Computed values

FeSi-type PdAl was studied in HISS, where its density of states within about 0.4 eV of the Fermi level equals 0.223 states/eV per atom.

A V(Cu) (q = 0) center (site 4 of 4) in hexagonal tricopper phosphide (24-atom host supercell) was studied in r2SCAN meta-GGA, where its density of states within about 0.4 eV of the Fermi level equals 0.165 states/eV per atom.

Within DFT (PBEsol), Pb substituting for Sn in Ag6SnSb in P4/mmm (1 in 4) (remark: doubtful) is found to have a density of states within about 0.4 eV of the Fermi level of 0.274 states/eV per atom.

Within r2SCAN meta-GGA, a V(P) (q = 0) center in LaCo2BP in I4mm (25-atom host supercell) is found to have a density of states within about 0.4 eV of the Fermi level of 0.599 states/eV per atom.

An Y(La) center in lanthanum rhodium silver antimonide La2Rh4AgSb3 in P-4m2 (substitution level 1/8) was studied in r2SCAN+rVV10, where its density of states within about 0.4 eV of the Fermi level equals 0.557 states/eV per atom.

A V(Ru) (q = 0) center in scandium ruthenium phosphide ScRu2P2 in I4/mmm (25-atom host supercell) was studied in r2SCAN meta-GGA, where its density of states within about 0.4 eV of the Fermi level equals 0.400 states/eV per atom.

Within HSE12, an O(N) center (site 3 of 6) in Ta3Nb4CN6 in I4mm (with 3.33% oxygen) is found to have a density of states within about 0.4 eV of the Fermi level of 0.277 states/eV per atom.

Within HSEsol, Pt substituting for Au in Au2Sn3 in R-3c (1 in 12) is found to have a density of states within about 0.4 eV of the Fermi level of 0.354 states/eV per atom.

Within r2SCAN meta-GGA, ZrVPt6 intermetallic in P4/mmm is found to have a density of states within about 0.4 eV of the Fermi level of 0.584 states/eV per atom, a spin polarisation near the Fermi level of 42.27 % and a largest spin moment on one atom of 1.793 μB.

Au3In3S3Te2Se in Cm was studied in HSE06 hybrid DFT (remark: doubtful: this method may have relaxed the cell to another structure than the given one), where its density of states within about 0.4 eV of the Fermi level equals 0.175 states/eV per atom and its energy of mixing from AuInSTe and AuInSSe in the R3m structure equals -0.980 meV/atom.

Within r2SCAN+D3(BJ)-ATM+SOC, a Zn(Al) center (13-fold site) in Ti6Ir7Al16 intermetallic in Fm-3m (substitution level 1/16) (remark: doubtful) is found to have a density of states within about 0.4 eV of the Fermi level of 0.541 states/eV per atom.

Mg5PdZn2 intermetallic in Fmmm was studied in optB88-vdW, where its density of states within about 0.4 eV of the Fermi level equals 0.308 states/eV per atom.

Ti2Nb2Ge7Si in C2 was studied in DFT (PBEsol), where its density of states within about 0.4 eV of the Fermi level equals 0.359 states/eV per atom.

Within HSE06 hybrid DFT, a Si(Ge) center in Mg2AgGeTe4 in I-42m (substitution level 1/5) is found to have a density of states within about 0.4 eV of the Fermi level of 0.238 states/eV per atom.

An Al(Pb) center in lead telluride PbTe3 in P4/nmm (substitution level 1/8) was studied in r2SCAN meta-GGA, where its density of states within about 0.4 eV of the Fermi level equals 0.438 states/eV per atom.

Within DFT (PBEsol), a Pd(Cu) center (site 3 of 4) in MgY3Cu8 intermetallic in Cm (substitution level 1/24) is found to have a density of states within about 0.4 eV of the Fermi level of 0.592 states/eV per atom.

A V(Pd) (q = 0) center in hafnium palladium hydride Hf2PdH2 in I4/mmm (25-atom host supercell) was studied in optB88-vdW, where its density of states within about 0.4 eV of the Fermi level equals 0.582 states/eV per atom.

Ru5Rh intermetallic in C2/m was studied in DFT-LDA, where its density of states within about 0.4 eV of the Fermi level equals 0.890 states/eV per atom.

Within r2SCAN+rVV10, the copper zinc oxide Cu6ZnO8 in Fm-3m is found to have a density of states within about 0.4 eV of the Fermi level of 0.451 states/eV per atom.

Within r2SCAN+SOC, BaNbAs in P4/nmm is found to have a density of states within about 0.4 eV of the Fermi level of 0.411 states/eV per atom.

the hafnium niobium nitride Hf5NbN6 in P-6m2 was studied in HSE06 hybrid DFT, where its density of states within about 0.4 eV of the Fermi level equals 0.210 states/eV per atom.

Within r2SCAN+rVV10, Ag7AuAlGeSb in Cm is found to have a density of states within about 0.4 eV of the Fermi level of 0.297 states/eV per atom.

Within HSE06 hybrid DFT, a Ni(i) (q = 0) center in SrIrNiZn intermetallic in R3m (32-atom host supercell) is found to have a density of states within about 0.4 eV of the Fermi level of 0.390 states/eV per atom.

the zirconium germanide Zr2Ge in P31m was studied in optB88-vdW, where its density of states within about 0.4 eV of the Fermi level equals 0.816 states/eV per atom.

A Lu(Pt) center in moncheite (platinum ditelluride) (substitution level 1/9) was studied in DFT (PBEsol), where its density of states within about 0.4 eV of the Fermi level equals 0.405 states/eV per atom.

Within r2SCAN+SOC, a V(Pt) (q = 0) center (site 2 of 5) in MoPt12In3 intermetallic in P4/mmm (32-atom host supercell) is found to have a density of states within about 0.4 eV of the Fermi level of 0.617 states/eV per atom.

Pd14ZnAl intermetallic in P4/mmm was studied in WC, where its density of states within about 0.4 eV of the Fermi level equals 1.118 states/eV per atom.

Within HSE06 hybrid DFT, V6MoFe intermetallic in P4/mmm is found to have a density of states within about 0.4 eV of the Fermi level of 0.811 states/eV per atom.

ordered WHf0.5Ti0.5SiGe3 in C2 was studied in DFT-LDA, where its density of states within about 0.4 eV of the Fermi level equals 0.367 states/eV per atom.

Within DFT (PBEsol), Mg substituting for As in Cu3AsS4 in Pmn21 (25% Mg) is found to have a density of states within about 0.4 eV of the Fermi level of 0.438 states/eV per atom.

Within BEEF-vdW, a Te(Sb) center in famatinite (Cu3SbS4) (substitution level 1/4) is found to have a density of states within about 0.4 eV of the Fermi level of 0.419 states/eV per atom.

Within HSE06 hybrid DFT, a Br(Se) center in hafnium selenide Hf5Se4 in I4/m (substitution level 1/12) is found to have a density of states within about 0.4 eV of the Fermi level of 0.318 states/eV per atom.